DFT results

chalcopyrite magnesium germanium arsenide was studied in an optimally tuned hybrid (PBE-based), where its tuned share of exact exchange at short range equals 26.4 % and its spread of the Wannier function that it's tuned on equals 3.17 Å².
strontium zinc oxide in No. 62 was studied in an optimally tuned hybrid (PBE-based), where its tuned share of exact exchange at short range equals 26.8 % and its spread of the Wannier function that it's tuned on equals 1.19 Å².
ClGeHO in No. 12 was studied in an optimally tuned hybrid (PBE-based), where its tuned share of exact exchange at short range equals 36.4 % and its spread of the Wannier function that it's tuned on equals 1.61 Å².
Within an optimally tuned hybrid (PBE-based), Mg2Ga2Se4S in P-3m1 is found to have a tuned share of exact exchange at short range of 38.1 % and a spread of the Wannier function that it's tuned on of 2.25 Å².
sodium tellurite in No. 14 was studied in an optimally tuned hybrid (PBE-based), where its tuned share of exact exchange at short range equals 28.0 % and its spread of the Wannier function that it's tuned on equals 0.95 Å².
NbO(PO4) in P4/n was studied in an optimally tuned hybrid (PBE-based), where its tuned share of exact exchange at short range equals 23.4 % and its spread of the Wannier function that it's tuned on equals 1.10 Å².
Within an optimally tuned hybrid (PBE-based), BaMgO₂ in No. 152 is found to have a tuned share of exact exchange at short range of 27.9 % and a spread of the Wannier function that it's tuned on of 1.56 Å².
lithium aluminum selenide in No. 33 was studied in an optimally tuned hybrid (PBE-based), where its tuned share of exact exchange at short range equals 42.4 % and its spread of the Wannier function that it's tuned on equals 2.15 Å².
Ge₂N₃Na in No. 36 was studied in an optimally tuned hybrid (PBE-based), where its tuned share of exact exchange at short range equals 23.9 % and its spread of the Wannier function that it's tuned on equals 1.45 Å².
Within an optimally tuned hybrid (PBE-based), β-NaFeO2-type lithium indium diselenide is found to have a tuned share of exact exchange at short range of 34.0 % and a spread of the Wannier function that it's tuned on of 2.35 Å².
Within an optimally tuned hybrid (PBE-based), GeO₈Ti₃ in No. 65 is found to have a tuned share of exact exchange at short range of 20.2 % and a spread of the Wannier function that it's tuned on of 1.11 Å².
O₈SnZr₃ in No. 215 was studied in an optimally tuned hybrid (PBE-based), where its tuned share of exact exchange at short range equals 23.0 % and its spread of the Wannier function that it's tuned on equals 1.60 Å².